## InGa2BAs4 [R3m], -1.6% biaxial strain in the (0001) plane
PET-MAD-S 1.6 (machine-learned potential) results
frequency of the lowest Γ-point optical mode (negative values denote imaginary frequencies): 43.07 cm-1

## In2AlGaS4 [C2]
DFT (LDA) results
formation energy per atom: -0.7 eV/atom

## ordered YHg0.75Zn0.25 [P4/mmm], external pressure of 8 GPa
DFT (LDA) results
atomic volume: 21 Å^3/atom

## In3GaP2Sb2 [Pmm2]
optPBE-vdW results
frequency of the lowest Γ-point optical mode (negative values denote imaginary frequencies): 26.80 cm-1

## ScAlPAs [R3m], -0.5% biaxial strain parallel to (11-20)
MS-B86bl results
calculated E_g (direct): 1.793 eV

## K2Li2SeTe [P4mm]
PET-MAD-S 1.6 (machine-learned potential) results
remark: without LO-TO splitting
highest phonon wavenumber at q = 0 (without LO–TO splitting): 347 cm-1

## RbK3Na2P2 [P3m1]
MACE-MPA-0 (machine-learned potential) results
remark: without LO-TO splitting
highest phonon wavenumber at q = 0 (without LO–TO splitting): 180 cm-1

## TiSi3C4 [P3m1]
DFT-PBEsol results
ε_s: 15